DFT results

formula	space group	case	method	remark	result
Bi2O2S	Pnnm	Ge on Bi's site	r2SCAN, against HSE06's band edges	-	donor level below the CBM 0.28 eV; acceptor charge transition level referenced to the VBM 1.29 eV; depth of the defect's deepest level from the nearer band edge 0.57 eV
TiCuAl2	P4/mmm	(100) surface	DFT (r2SCAN)	-	E_surf 1.99 J/m^2
NiGd6Te2	P-62m	-	DFT (r2SCAN)	-	bulk modulus K 57 GPa
Sr2WO5	Pnma	-	hybrid DFT (HSE06)	-	formation energy per atom -2.74 eV per atom
Ga2AlAsSe3	P1	-	DFT (r2SCAN)	-	mean atomic volume 24.2 Å3/atom
Hf3GeO8	I-42m	(001) facet	DFT (r2SCAN)	with the H2O split	ΔE_ads(H2O) at a metal/metalloid cation site -1.35 eV; H2O adsorption energy minus NH3 adsorption energy on a metal/metalloid cation -0.15 eV
CsTeF5	Pnma	(102) facet	r2SCAN+rVV10	-	E_surf 0.21 J/m^2
HgNi2Lu2	Cmmm	(010) facet	RPBE	-	ΔE_H (RPBE) -0.682 eV; DFT-RPBE CO adsorption energy -1.46 eV; relative adsorption energy E_ad(H) − E_ad(CO) at the RPBE level 0.78 eV
Sr24MnHf3O32	Pm-3m	-	DFT (r2SCAN)	-	shear modulus 59 GPa; modulus of elasticity 147 GPa
Mn6SbO12	R-3	-	hybrid DFT (HSE06)	-	calculated electronic band gap 0.00 eV
In2SbTe	P4/mmm	-	r2SCAN+rVV10	-	elongation of the crystal's equilibrium form 1.02; flatness of the minimum-surface-energy crystal shape 1; weighted surface energy of the Wulff shape 0.45 J/m^2; nanoparticle formation energy (size 5 nm) -0.142 eV per atom; Wulff shape sphericity Ψ 0.87; {001} Wulff area fraction 24.7 %
GaPd4La2Ge3	P-4m2	(100) facet	DFT (r2SCAN)	-	E_surf 1.20 J/m^2
Zr2NiN2	I4/mmm	-	DFT (r2SCAN)	the magnetic order is undecided	site magnetic moment (max.) 0.08 μ_B; spontaneous magnetization 0.02 T; unsigned degree of spin polarisation at E_F 6 %; energy advantage of parallel spin alignment over the best alternative arrangement 1 meV per magnetic atom
CoMnO4	Pmc21	scheme: MBD-FI, parts: layers	HSE06+TS (on r2SCAN+U+rVV10's structures)	-	exfoliation energy per unit area (HSE06+TS-vdW) 41.0 meV/Å^2
FeCaSi	P4/nmm	-	DFT (r2SCAN)	-	shear modulus 44 GPa; modulus of elasticity 106 GPa
NiMg7O8	P4/mmm	-	DFT (r2SCAN)	-	elongation of the crystal's equilibrium form 1; flatness of the minimum-surface-energy crystal shape 1.036; area fraction of the dominant facet family in the Wulff shape 66 %; weighted surface energy of the Wulff shape 1.09 J/m^2; nanoparticle formation energy (size 5 nm) -2.660 eV per atom; Wulff shape sphericity Ψ 0.81